[r2SCAN+rVV10] C13H11ClCuN3 in Cmc21, No. 36: magnitude of C_Q(Cl) = 17.2 MHz, highest pure quadrupole resonance frequency of chlorine = 8.72 MHz
[r2SCAN] CuCrHfS4 (copper chromium hafnium sulfide) in P21/m, No. 11: magnitude of C_Q(Cr) = 2.72 MHz, highest pure quadrupole resonance frequency of chromium = 1.36 MHz, principal EFG component V_zz at the Hf site = -5.71 ×10²¹ V/m², (V_xx − V_yy)/V_zz at the Hf site = 0.07, magnitude of C_Q(Hf) = 465 MHz, highest pure quadrupole resonance frequency of hafnium = 99.6 MHz
[r2SCAN] Rb2Al2P2O in C2/m, No. 12: magnitude of C_Q(Al) = 4.87 MHz, highest pure quadrupole resonance frequency of aluminum = 1.40 MHz, principal EFG component V_zz at the P site = -1.65 ×10²¹ V/m², (V_xx − V_yy)/V_zz at the P site = 0.89, principal EFG component V_zz at the O site = 4.75 ×10²¹ V/m², (V_xx − V_yy)/V_zz at the O site = 0.43
[r2SCAN+rVV10] C12H30IN6NaO6 in R-3, No. 148: magnitude of C_Q(O) = 9.59 MHz, highest pure quadrupole resonance frequency of oxygen = 2.58 MHz, principal EFG component V_zz at the N site = -8.15 ×10²¹ V/m², (V_xx − V_yy)/V_zz at the N site = 0.21, magnitude of C_Q(N) = 4.03 MHz, highest pure quadrupole resonance frequency of nitrogen = 3.23 MHz
[r2SCAN] V6InSi (vanadium indium silicide) in Pm-3, No. 200: magnitude of C_Q(In) = 13.3 MHz, highest pure quadrupole resonance frequency of indium = 2.20 MHz, principal EFG component V_zz at the Si site = -0.28 ×10²¹ V/m², (V_xx − V_yy)/V_zz at the Si site = 0.04
[r2SCAN+rVV10] CaBi2Se4 (calcium bismuth selenide) in Cmcm, No. 63: magnitude of C_Q(Bi) = 105 MHz, highest pure quadrupole resonance frequency of bismuth = 17.5 MHz
[r2SCAN] SrNi2In intermetallic in Pmma, No. 51: magnitude of C_Q(In) = 160 MHz, highest pure quadrupole resonance frequency of indium = 24.9 MHz
[r2SCAN] SrAu6Ge4 (strontium gold germanide) in I-42m, No. 121: magnitude of C_Q(Ge) = 25.4 MHz, highest pure quadrupole resonance frequency of germanium = 3.92 MHz
[r2SCAN+rVV10] RbNa2BiI6 (rubidium sodium bismuth iodide) in R3, No. 146: magnitude of C_Q(Bi) = 14.9 MHz, highest pure quadrupole resonance frequency of bismuth = 2.49 MHz
[r2SCAN] VNi9In2 intermetallic in P4/mmm, No. 123: magnitude of C_Q(In) = 11.8 MHz, highest pure quadrupole resonance frequency of indium = 1.96 MHz
[r2SCAN] ScAsSe in I4/mmm, No. 139: magnitude of C_Q(As) = 204 MHz, highest pure quadrupole resonance frequency of arsenic = 102 MHz, principal EFG component V_zz at the Se site = -4.13 ×10²¹ V/m², (V_xx − V_yy)/V_zz at the Se site = 0.00
[r2SCAN] Mg2Co3CrS8 (magnesium cobalt chromium sulfide) in R-3m, No. 166: magnitude of C_Q(Co) = 14.5 MHz, highest pure quadrupole resonance frequency of cobalt = 2.86 MHz, principal EFG component V_zz at the Cr site = -1.86 ×10²¹ V/m², (V_xx − V_yy)/V_zz at the Cr site = 0.00, magnitude of C_Q(Cr) = 6.75 MHz, highest pure quadrupole resonance frequency of chromium = 3.37 MHz
[r2SCAN+rVV10] Tl2RhCl6 (thallium rhodium chloride) in R-3, No. 148: magnitude of C_Q(Cl) = 33.9 MHz, highest pure quadrupole resonance frequency of chlorine = 17.0 MHz
[r2SCAN] Mg2Ru5GeSi2 in P4/mbm: magnitude of C_Q(Ge) = 33.1 MHz, highest pure quadrupole resonance frequency of germanium = 5.51 MHz, principal EFG component V_zz at the Si site = 0.35 ×10²¹ V/m², (V_xx − V_yy)/V_zz at the Si site = 0.26
[r2SCAN] Zr6ON in P-31c, No. 163: magnitude of C_Q(O) = 0.100 MHz, highest pure quadrupole resonance frequency of oxygen = 0.030 MHz, principal EFG component V_zz at the N site = -0.30 ×10²¹ V/m², (V_xx − V_yy)/V_zz at the N site = 0.00, magnitude of C_Q(N) = 0.146 MHz, highest pure quadrupole resonance frequency of nitrogen = 0.110 MHz
[r2SCAN] Sc2BiS (scandium bismuth sulfide) in R-3m, No. 166: magnitude of C_Q(Bi) = 100 MHz, highest pure quadrupole resonance frequency of bismuth = 16.7 MHz, principal EFG component V_zz at the S site = -1.89 ×10²¹ V/m², (V_xx − V_yy)/V_zz at the S site = 0.00, magnitude of C_Q(S) = 3.17 MHz, highest pure quadrupole resonance frequency of sulfur = 1.59 MHz
[r2SCAN+rVV10] LiScUSe4 in Imma: magnitude of C_Q(Sc) = 1.95 MHz, highest pure quadrupole resonance frequency of scandium = 0.412 MHz
[r2SCAN+rVV10] Mg2Ga2Se4S in P-3m1, No. 164: magnitude of C_Q(Ga) = 25.7 MHz, highest pure quadrupole resonance frequency of gallium = 12.8 MHz, principal EFG component V_zz at the S site = -2.04 ×10²¹ V/m², (V_xx − V_yy)/V_zz at the S site = 0.00, magnitude of C_Q(S) = 3.43 MHz, highest pure quadrupole resonance frequency of sulfur = 1.72 MHz
[r2SCAN] SrMnFeAs2 in I-4m2: magnitude of C_Q(As) = 38.6 MHz, highest pure quadrupole resonance frequency of arsenic = 21.4 MHz
[r2SCAN] Ba2MgZn3Al4 intermetallic in P-4m2, No. 115: magnitude of C_Q(Mg) = 4.18 MHz, highest pure quadrupole resonance frequency of magnesium = 1.25 MHz
[r2SCAN] LuNiGa2 intermetallic in Cmcm, No. 63: magnitude of C_Q(Ni) = 12.2 MHz, highest pure quadrupole resonance frequency of nickel = 6.34 MHz, principal EFG component V_zz at the Ga site = 5.95 ×10²¹ V/m², (V_xx − V_yy)/V_zz at the Ga site = 0.07, magnitude of C_Q(Ga) = 24.6 MHz, highest pure quadrupole resonance frequency of gallium = 12.3 MHz
[r2SCAN] cubic double perovskite Ba2ScOsO6: magnitude of C_Q(Sc) = 1.09 MHz, highest pure quadrupole resonance frequency of scandium = 0.233 MHz, principal EFG component V_zz at the O site = 6.22 ×10²¹ V/m², (V_xx − V_yy)/V_zz at the O site = 0.05, magnitude of C_Q(O) = 3.85 MHz, highest pure quadrupole resonance frequency of oxygen = 1.15 MHz
[r2SCAN] NaLiNpS3 (sodium lithium neptunium sulfide) in P21/m, No. 11: magnitude of C_Q(Li) = 0.064 MHz, highest pure quadrupole resonance frequency of lithium = 0.032 MHz
[r2SCAN] zircon-type scandium orthoarsenate: magnitude of C_Q(As) = 27.8 MHz, highest pure quadrupole resonance frequency of arsenic = 13.9 MHz, principal EFG component V_zz at the O site = 12.6 ×10²¹ V/m², (V_xx − V_yy)/V_zz at the O site = 0.22, magnitude of C_Q(O) = 7.83 MHz, highest pure quadrupole resonance frequency of oxygen = 2.33 MHz